Simulation summary

vapor-phase protonolysis of Al(CH₃CH(CH₃)O)(CH₃)₂ with HI, yielding Al(CH₃CH(CH₃)O)(CH₃)I + CH₄ | ωB97M-V//ωB97X-D3(BJ) | Δ_rH(298 K): -154.3 kJ mol⁻¹ | reaction Gibbs energy Δ_rG at 100 °C and 1 bar: -146.3 kJ mol⁻¹ | reaction Gibbs energy Δ_rG at 200 °C and 1 bar: -144.1 kJ mol⁻¹ | reaction Gibbs energy Δ_rG at 300 °C and 1 bar: -141.6 kJ mol⁻¹ | reaction Gibbs energy Δ_rG at 400 °C and 1 bar: -139.0 kJ mol⁻¹
the gas-phase reaction Ru(C2H5)Cp(CO)2 + SiH3NHSiH3 → Ru(N(SiH3)2)Cp(CO)2 + C2H6, second reactant: a molecular model of an imide bridge; surface modeled: silicon nitride | PBE0-D3(BJ)//ωB97X-D3(BJ) (remark: not checked against measurements) | Δ_rH(298 K): -12.7 kJ mol⁻¹
the gas-phase silylation SiBr4 + Si2Cl6 → SiBr3SiCl3 + SiBrCl3 | PBE0-D3(BJ)//ωB97X-D3(BJ) (remark: not checked against measurements) | Δ_rH(298 K): -8.0 kJ mol⁻¹
TiCl₃F + HCl → TiCl₄ + HF (gas-phase protonolysis) | CCSD(T)//ωB97X-D3(BJ) (remark: the same calculation in ωB97M-V missed its lab check on transition metals' reaction enthalpies) | Δ_rH(298 K): 15.7 kJ mol⁻¹
the gas-phase ligand exchange In(CH3)3 + GeH4 → InH(CH3)2 + GeH3CH3 | PW6B95-D3(BJ)//ωB97X-D3(BJ) (remark: not checked against measurements) | Δ_rH(298 K): -7.5 kJ mol⁻¹
protolysis of cyclopentadienyl(nitrosyl)nickel by HCl in the gas phase, giving NiCl(NO) and cyclopentadiene | PW6B95-D3(BJ)//ωB97X-D3(BJ) (remark: the same calculation in ωB97M-V missed its lab check on transition metals' reaction enthalpies; spin-contaminated) | Δ_rH(298 K): 43.9 kJ mol⁻¹
reaction CoCl₂(g) + Si₂H₆(g) → Co(SiH₃)Cl(g) + SiH₃Cl(g) | PBE0-D3(BJ)//ωB97X-D3(BJ) (remark: not checked against measurements) | Δ_rH(298 K): 52.6 kJ mol⁻¹
the gas-phase oxidative addition RhCl3 + GeH4 → RhH(GeH3)Cl3 | ωB97M-V//ωB97X-D3(BJ) (remark: this method missed its lab check on transition metals' reaction enthalpies; a ground state's spin is unsure; a species has a lower, rearranged form) | Δ_rH(298 K): -84.2 kJ mol⁻¹ | reaction Gibbs energy Δ_rG at 100 °C and 1 bar: -32.8 kJ mol⁻¹ | reaction Gibbs energy Δ_rG at 200 °C and 1 bar: -18.9 kJ mol⁻¹ | reaction Gibbs energy Δ_rG at 300 °C and 1 bar: -5.4 kJ mol⁻¹ | reaction Gibbs energy Δ_rG at 400 °C and 1 bar: 8.0 kJ mol⁻¹
gas-phase oxidative addition Mo(CH2CHCH2)Cp(CO) + HCl → MoH(CH2CHCH2)CpCl(CO) | r²SCAN-D4//ωB97X-D3(BJ) (remark: the same calculation in ωB97M-V missed its lab check on transition metals' reaction enthalpies; a species has a lower, rearranged form; the path may end in a higher isomer of the product) | Δ_rH(298 K): -134.0 kJ mol⁻¹
oxidative addition Ru(CH₂CHCH₂)₂(g) + HI(g) → RuH(CH₂CHCH₂)₂I(g) | CCSD(T)//ωB97X-D3(BJ) (remark: the same calculation in ωB97M-V missed its lab check on transition metals' reaction enthalpies; a species has a lower, rearranged form) | Δ_rH(298 K): -184.8 kJ mol⁻¹
gas-phase ligand exchange between PtH₃F₃ and SiH₄ to form PtH₄F₂ and SiH₃F | ωB97M-V//ωB97X-D3(BJ) (remark: not checked against measurements; a species has a lower, rearranged form; strong spin-orbit coupling is left out; a species is a high-lying triplet, not what would really form) | Δ_rH(298 K): -225.3 kJ mol⁻¹ | reaction Gibbs energy Δ_rG at 100 °C and 1 bar: -231.9 kJ mol⁻¹ | reaction Gibbs energy Δ_rG at 200 °C and 1 bar: -233.7 kJ mol⁻¹ | reaction Gibbs energy Δ_rG at 300 °C and 1 bar: -235.5 kJ mol⁻¹ | reaction Gibbs energy Δ_rG at 400 °C and 1 bar: -237.3 kJ mol⁻¹
gas-phase activation of CH₃OH by Ir(Me-amd)(CO) to give the oxidative addition product IrH(Me-amd)(CH₃O)(CO), Me-amd: N,N'-dimethylacetamidinate | r²SCAN-D4//ωB97X-D3(BJ) (remark: the same calculation in ωB97M-V missed its lab check on transition metals' reaction enthalpies) | Δ_rH(298 K): -152.3 kJ mol⁻¹
the gas-phase oxidative addition IrCl(CO)2 + HI → IrHClI(CO)2 | r²SCAN-D4//ωB97X-D3(BJ) (remark: the same calculation in ωB97M-V missed its lab check on transition metals' reaction enthalpies) | Δ_rH(298 K): -126.7 kJ mol⁻¹
homogeneous gas reaction W(CH₃)₆ + NH₂ → W(CH₂)(CH₃)₅ + NH₃ (abstraction route) | PBE0-D3(BJ)//ωB97X-D3(BJ) (remark: the same calculation in ωB97M-V missed its lab check on transition metals' reaction enthalpies; a species has a lower, rearranged form) | Δ_rH(298 K): -43.7 kJ mol⁻¹
the gas-phase ligand exchange SnH2Cl2 + SiH4 → SnH3Cl + SiH3Cl | PW6B95-D3(BJ)//ωB97X-D3(BJ) (remark: not checked against measurements) | Δ_rH(298 K): -1.3 kJ mol⁻¹
gas-phase ligand exchange between PtF₆ and SiH₂Cl₂ to form PtClF₅ and SiH₂ClF | r²SCAN-D4//ωB97X-D3(BJ) (remark: not checked against measurements; strong spin-orbit coupling is left out) | Δ_rH(298 K): -116.1 kJ mol⁻¹